LiTaO2 (R3m) was studied in PBEsol, where its incompressibility equals 168 GPa.

Within PBEsol, W2Ru7Ni (P3m1) is found to have a calculated density of 13.86 g/cm3, an average nearest-neighbor distance of 2.621 angstrom, a lattice constant a of 2.708 angstrom, a cell length c of 21.39 angstrom and an average Ni-site bond length (12 nearest neighbors) of 2.649 angstrom.

Ti4WN5 (I4/mmm) was studied in MACE-MPA-0 (machine-learned potential), where its minimum optical phonon frequency ω_min at the Γ point (imaginary modes negative) equals 62.12 cm-1.

Within HSE06, K2CdSiTe4 (I-42m) (+3% biaxial strain in the (110) plane) is found to have a lattice constant a of 8.725 angstrom, a cell length c of 7.459 angstrom, a calculated density of 4.269 g/cm3, an average nearest-neighbor distance of 2.858 angstrom, a shortest bond length from Cd to its first coordination sphere of 2.902 angstrom and a distance from cadmium to the furthest atom in its first coordination sphere of 2.912 angstrom.

Within EAM (force field), Ni3CuAl2 (P3m1) (remark: doubtful: it relaxed to a cell whose proportions differ from the given one's by over 8%) is found to have an elastic constant C44 of 22.84 GPa, a Poisson's ratio from the Hill-averaged bulk and shear moduli of 0.303, a longitudinal sound speed in the polycrystalline material of 4.040 km/s, a transverse sound velocity vt of the polycrystalline aggregate of 2.149 km/s and a ΘD (elastic) of 305.7 K.

Within HSE06, NbSTe (Imma) is found to have a calculated band gap of 0.00 eV.

TaPtSe4 (P2/m) was studied in LDA, where its density of electronic states g(E) within roughly 0.2 eV on either side of the Fermi level equals 0.520 states/eV per atom.

Ta8Co2AlGa (P422) was studied in r2SCAN, where its density of electronic states g(E) within roughly 0.4 eV on either side of the Fermi level equals 0.747 states/eV per atom.

Within r2SCAN+D3(BJ)-ATM, HfTiZn4Al6 (I-42m) is found to have a formation energy of -0.12 eV atom⁻¹.

Within r2SCAN+rVV10, Ni12In3Sn (P4/mmm) is found to have a net magnetic moment μ of 0.19 μB per atom.

NaBaCdBi (P4/nmm) was studied in r2SCAN, where its volume equals 34.0 Å3/atom.

Within PBEsol0, Be4CdTe5 (I-4m2) is found to have a calculated band gap of 3.14 eV.

C12H10Se2 (P2_1/c) was studied in BEEF-vdW (remark: doubtful: it includes the strain energy of another functional's geometry), where its formation energy equals 0.15 eV atom⁻¹.

Eu2MgZnAl6 (C222) was studied in r2SCAN, where its density of electronic states g(E) within roughly 0.2 eV on either side of the Fermi level equals 0.563 states/eV per atom, its spin polarization near the Fermi level equals 55.41 % and its maximum site-projected spin moment equals 6.897 Bohr magnetons.

Hf2Co (I4/mcm) (on the lattice of Ta2Co) was studied in HSE12+SOC, where its calculated band gap equals 0.00 eV. In experiments on unstrained Hf2Co (E9_3, Fd-3m), the band gap is 0 eV (a metal, no gap).

RhNi6Cu (P4/mmm) was studied in PET-OMat-S (machine-learned potential), where its elastic constant C44 equals 125.2 GPa, its Poisson's ratio from the Hill-averaged bulk and shear moduli equals 0.306, its longitudinal sound speed in the polycrystalline material equals 5.724 km/s, its transverse sound velocity vt of the polycrystalline aggregate equals 3.028 km/s and its ΘD (elastic) equals 448.1 K.